Computed values

According to rev-vdW-DF2//r2SCAN+rVV10, the reaction [C4H9S]* + MoO2Cl2 → Cl* + [C4H9S]MoO2Cl at a full inhibitor layer of butanethiol (bound by BuSH + F* → C4H9S* + HF; 4.2 per nm²) on a-HfO2 with 6.7 F/nm² (1.19 nm² of surface per supercell) (remark: not checked against measurements; one patch of a glass that a learned potential made; the slab has a lower form) has a reaction energy (from the separated reactants to the adsorbed products) of -0.70 eV and a reaction energy (from the separated reactants to the separated products) of 0.23 eV. At the rev-vdW-DF2//r2SCAN+rVV10 level, the reaction Ru(EtCp)2 → C14H17Ru* + H* (by C-H scission; Ru(EtCp)2 = bis(ethylcyclopentadienyl)ruthenium) at a full inhibitor layer of (tert-butyl)(dimethylamino)dimethylsilane (bound by SiMe2(tBu)(NMe2) → SiC8H20N* + ½ H2; 1.9 per nm²) on Ru(0001) (clean surface) (1.57 nm² of surface per supercell) (remark: not checked against measurements; the inhibitors move aside, over an unknown barrier) shows a reaction energy (from the separated reactants to the adsorbed products) of 0.80 eV. According to optB88-vdW//r2SCAN+rVV10, the reaction HfCp(NMe2)3 → C11H22HfN3* + H* (by C-H scission; HfCp(NMe2)3 = (cyclopentadienyl)tris(dimethylamido)hafnium) at a full inhibitor layer of thiophene (bound by thiophene → C4H3S* + ½ H2; 4.7 per nm²), less one molecule per cell, on Cu(111) (clean surface) (1.48 nm² of surface per supercell) (remark: not checked against measurements; a product has no bond to the surface, and might desorb) has a reaction energy (from the separated reactants to the adsorbed products) of -0.12 eV. At the HSE06-D3(BJ)//r2SCAN+rVV10 level, the reaction Ru(tmm)(CO)3 → Ru(tmm)(CO)2* + CO (Ru(tmm)(CO)3 = tricarbonyl(trimethylenemethane)ruthenium) at a full inhibitor layer of (dimethylamino)dimethyl(octyl)silane (bound by SiMe2(nOct)(NMe2) + H* → SiC10H23* + C2H7N; 2.8 per nm²), less one molecule per cell, on OH-terminated amorphous SiO2 (4.1 OH nm⁻²) (1.45 nm² of surface per supercell) (remark: not checked against measurements; one patch of a glass that a learned potential made; the reference layer relaxed to a lower form; the slab has a lower form) shows a reaction energy (from the separated reactants to the adsorbed products) of 0.87 eV. According to r2SCAN+rVV10, the reaction [C3H7O]* + MoO2Cl2 → Cl* + [C3H7O]MoO2Cl at a full inhibitor layer of isopropanol (bound by iPrOH → C3H7O* + ½ H2; 5.0 per nm²) on bare TiN(100) (1.78 nm² cell) (remark: not checked against measurements; in the adsorbed product the ligand only bridges to the surface) has a reaction energy (from the separated reactants to the adsorbed products) of -0.29 eV. At the rev-vdW-DF2//r2SCAN+rVV10 level, the reaction [C6H6N]* + WOCl4 → Cl* + [C6H6N]WOCl3* at a full inhibitor layer of aniline (bound by aniline → C6H6N* + ½ H2; 2.7 per nm²) on W(110) (clean surface) (1.48 nm² of surface per supercell) (remark: not checked against measurements) shows a reaction energy (from the separated reactants to the adsorbed products) of -1.25 eV. At the rev-vdW-DF2//r2SCAN+rVV10 level, the reaction Ru(dmbd)(CO)2* + H2 → Ru(dmbd)(CO)(H2)* + CO on amorphous MoO3 with 4.1 OH per nm² (a model of molybdenum's native oxide), carrying the product of Ru(dmbd)(CO)3 → Ru(dmbd)(CO)2* + CO (1.46 nm² of surface per supercell) (remark: not checked against measurements; one patch of a glass that a learned potential made; the precursor's own reaction is doubtful) shows a reaction energy (from the separated reactants to the separated products) of 1.28 eV.